With r2SCAN, we obtain for Ba3SiO (Imma, orthorhombic) (remark: doubtful: the gap is so narrow that the bands may be inverted) an electron effective mass of 0.20 m_e.

Calculations on BeSiSb2 (I-42d, tetragonal) with HISS+SOC yield an electron effective mass of 0.31 m_e.

Calculations on CdB2O4 (Cccm) with HSE06 yield an electron effective mass of 0.53 m_e.

With r2SCAN+rVV10, we obtain for CuAgWS4 (I222, orthorhombic) an electron effective mass of 1.47 m_e.

Calculations on NaCdIrH6 (F-43m, cubic) with TASK yield an electron effective mass of 0.59 m_e.

Calculations on GaAlS3 (Cc, monoclinic) with r2SCAN+D3(BJ)-ATM yield an electron effective mass of 0.37 m_e.

With PBEsol, we obtain for InScO3 (R3c, rhombohedral) an electron effective mass of 0.39 m_e.

With mBEEF, we obtain for CaMgAsI (R-3m) an electron effective mass of 0.46 m_e.

With PBEsol, we obtain for Hf3Ge3N8 (R-3m) an electron effective mass of 0.50 m_e.

With TM, we obtain for ScTiNO2 (I2_12_12_1, orthorhombic) an electron effective mass of 0.70 m_e.

With r2SCAN, we obtain for Ir4P4TeSe3 (R3, rhombohedral) an electron effective mass of 0.64 m_e.

With PBEsol, we obtain for Na8SeO3 (Pm-3m, cubic) an electron effective mass of 0.28 m_e.

Calculations on LiZnSH (R-3m, rhombohedral) with r2SCAN yield an electron effective mass of 0.74 m_e.

With PBEsol, we obtain for Al5P4As (I-4) (remark: doubtful) an electron effective mass of 0.31 m_e.

Calculations on CuCNSe (R3m, rhombohedral) with LDA yield an electron effective mass of 0.49 m_e.

With r2SCAN, we obtain for CsZn4P2As (P4/mmm) an electron effective mass of 0.22 m_e.

With r2SCAN, we obtain for CsLaTi2O6 (C2/m) (remark: doubtful) an electron effective mass of 2.25 m_e.

Calculations on Y3Sc2GaN6 (P4/mmm, tetragonal) with HLE17 yield an electron effective mass of 0.32 m_e.

With LDA, we obtain for Rb2CdF4 (I4/mmm, tetragonal) an electron effective mass of 0.48 m_e.

Calculations on LiHfRhPb (F-43m, cubic) with TM yield an electron effective mass of 2.26 m_e.

With N12, we obtain for K4PdPtS4 (Cm, monoclinic) an electron effective mass of 0.97 m_e.

Calculations on LaAlSeS (Pm, monoclinic) with mBEEF (remark: doubtful) yield an electron effective mass of 0.61 m_e.

Calculations on LaNbSe4 (I4_1/a, tetragonal) with r2SCAN+D3(BJ) yield an electron effective mass of 1.49 m_e.

With LDA, we obtain for Cu2InBSe4 (I-4, tetragonal) an electron effective mass of 0.08 m_e.

Calculations on BiSbSe3 (Pmn2_1, orthorhombic) with rVV10 yield an electron effective mass of 0.39 m_e.

Calculations on Mg2HgCd3S3Te3 (P31m, trigonal) with vdW-DF-C09 yield an electron effective mass of 0.10 m_e.

Calculations on ordered SrS0.25Se0.75 (Pmmm, orthorhombic) with r2SCAN (remark: doubtful) yield an electron effective mass of 0.40 m_e.

Calculations on Zn3Ta2O8 (Cmce, orthorhombic) with r2SCAN+D3(BJ)-ATM yield an electron effective mass of 0.47 m_e.

With r2SCAN, we obtain for Mg2Pb5Se2Te5 (R3m) (remark: doubtful: the gap is so narrow that the bands may be inverted) an electron effective mass of 0.63 m_e.

Calculations on Ba2MgCrO6 (Fm-3m, cubic) with r2SCAN yield an electron effective mass of 1.15 m_e.

Calculations on LiScAuTl (F-43m, cubic) with mBJ (remark: doubtful: the gap is so narrow that the bands may be inverted) yield an electron effective mass of 0.68 m_e.

With r2SCAN, we obtain for Lu5TlWO12 (P1, triclinic) an electron effective mass of 1.96 m_e.